Calculated properties

HfSeH2 (space group R3m) by WC → effective mass of electrons 0.30 m_e
tetragonal PbZrBa2O6 (space group I4/m, No. 87) by DFT (LDA) → effective mass of electrons 0.37 m_e
orthorhombic ordered Cs0.5K0.5Na0.25Li0.75Te (space group Fmm2, No. 42) by DFT-r2SCAN → effective mass of electrons 0.28 m_e
monoclinic Al2Ga2B2Sb3P3 (space group C2, No. 5) by DFT (LDA) → effective mass of electrons 0.29 m_e
Li2CdSiSe3Te (space group Cm) by TPSS → effective mass of electrons 0.19 m_e
monoclinic ordered RbKSe0.75S0.25 (space group Pm, No. 6) by r2SCAN+D3(BJ)-ATM → effective mass of electrons 0.29 m_e
AgMg2AlO4 (space group I-42m) by DFT-HSE06 → effective mass of electrons 0.36 m_e
tetragonal TiZnAgCuS4 (space group I-4, No. 82) by DFT-PBEsol → effective mass of electrons 1.27 m_e
tetragonal CoCu2I4 (space group I-42m, No. 121) by DFT-HSE06 → effective mass of electrons 2.53 m_e
tetragonal AuKO (space group I4/mmm, No. 139) by r2SCAN+rVV10 → effective mass of electrons 0.55 m_e
rhombohedral Mg3Ba3AsP2H3 (space group R3, No. 146) by DFT-PBEsol → effective mass of electrons 0.30 m_e
Li2CdPbBr6 (space group R3) by DFT-r2SCAN (remark: doubtful) → effective mass of electrons 1.10 m_e
Ge8SSe3Te4 (space group R-3m) by DFT-HSE06 → effective mass of electrons 0.11 m_e
Fr2PI3Br2 (space group Cm) by BEEF-vdW (remark: doubtful) → effective mass of electrons 0.72 m_e
Al2SeS (space group R3m) by DFT (LDA) → effective mass of electrons 0.43 m_e
trigonal Zn3Se2Te (space group P3m1, No. 156) by DFT-HSE06 → effective mass of electrons 0.13 m_e
cubic Be4Se3O (space group P-43m, No. 215) by AM05 → effective mass of electrons 0.38 m_e
ZnIn2Se4 (space group P-42m) by DFT-r2SCAN → effective mass of electrons 0.15 m_e
tetragonal GaAlAgKS4 (space group I-4, No. 82) by DFT-HSE06 → effective mass of electrons 0.26 m_e
BaCa2O3 (space group Immm) by DFT-PBEsol (remark: doubtful) → effective mass of electrons 0.52 m_e
MgCd3SeTe2S (space group Pm) by DFT-r2SCAN → effective mass of electrons 0.13 m_e
orthorhombic Zr2SnBaO6 (space group Imm2, No. 44) by rSCAN → effective mass of electrons 0.66 m_e
orthorhombic MgSbAs (space group I212121, No. 24) by optB86b-vdW → effective mass of electrons 0.16 m_e
trigonal InSbTeO6 (space group P312, No. 149) by DFT (LDA) → effective mass of electrons 0.28 m_e